compound  case  functional  remark  result
α-cristobalite SiO2(101) surface with 4.9 single silanol groups per nm²  band of the symmetric N-C stretch of CH3 bonded to N (mixed with the rock of CH3 bonded to N; one mode per cell) at the reacting site after the step O-H* + Mo(NtBu)2(NMe2)2 → O-Mo(NtBu)2(NMe2)* + HNMe2, 1.6 nm² per periodic cell  r2SCAN+rVV10  such values missed their lab check in r2SCAN+rVV10; the product may have lower forms  ν̃_harm 980 cm-1; harmonic wavenumber after deuteration (H → D) 841 cm-1
Si at the (11-23)[1-100] symmetric tilt boundary in hexagonal close-packed Ru  taking the place of ruthenium atoms, 3.63 solute atoms per square nanometre  r2SCAN meta-GGA  the solute changed the boundary's structure  closest Si-Ru approach 2.32 Å; q_Bader(Si solute) 0.72 e; GB expansion along the plane normal, referenced to the clean GB -0.10 Å
AlHI2(ads) → AlHI(ads) + I(ads) on RhAl(110) with mixed Al/Rh termination  -  r2SCAN+rVV10//rev-vdW-DF2  this method puts whole depositions too far uphill; a bond is so stretched that an adsorbate may be little more than its pieces  surface reaction energy ΔE, each adsorbate in its own cell -0.52 eV
HfO2 (amorphous)  over 5 realizations of a 108-atom cell  r2SCAN on r2SCAN+rVV10 geometries  a learned potential made the glass  theoretical median band gap E_g at Γ (band tails included) 4.45 eV
OH-terminated amorphous TiO2 (4.1 OH nm⁻²)  reaction [C6H6N]* + MoO2Cl2 → Cl* + [C6H6N]MoO2Cl at a full inhibitor layer of aniline (bound by aniline + OH* → C6H6N* + H2O; 2.7 per nm²), less one molecule per cell,, in-plane cell area 1.46 nm², pressure of the gas 10 Pa  transition-state theory on r2SCAN+rVV10  not checked against measurements; one patch of a glass that a learned potential made; the separated products may be too high; with estimated vibrations  Arrhenius desorption energy E_des of the gaseous product, T = 400 °C 1.00 eV; base-10 logarithm of the Arrhenius A factor for release of the gaseous product from the surface, in s⁻¹, at 400 °C 18.9; log10 k_des (k_des in s⁻¹) for the gaseous product at 400 °C 11.4
hydroxylated m-ZrO2(-111) slab carrying 4.5 bridging OH per nm²  H2 adsorbed on a full inhibitor layer of butylphosphonic acid (bound by BuPO3H2 + OH* → PC4H10O3* + H2O; 4.5 per nm²), in-plane cell area 1.33 nm², pressure of the gas 10 Pa  transition-state theory on optB88-vdW//r2SCAN+rVV10  r2SCAN+rVV10 missed its lab check on layers' densities and losses; the reference surface relaxed to a lower form  log₁₀ of the equilibrium fractional surface coverage of the undissociated molecule at 250 °C, reactions excluded -6.3
Mo(110)-(2×1) with 0.5 ML of O in threefold hollow sites  W atom (bonded to 6 C) of intact adsorbed W(CO)6, θ = 0.89 nm⁻²  r2SCAN on r2SCAN+rVV10 geometries  at best metastable, as a reacted form is lower  W Bader charge (ground state) 1.58 e; final-state Bader charge of W, including the core-hole charge 1.29 e; core-hole-induced increase in the adsorbate's Bader electron count (overestimates CT) 0.73
product complex of the gas-phase protolysis Mo(CH2CHCH2)Cp(CO)2 + HI → MoCpI(CO)2 + CH3CHCH2  singlet state  r2SCAN-D4//ωB97X-D3(BJ)  not checked against measurements  298 K enthalpy referenced to the isolated reactants -84.3 kJ/mol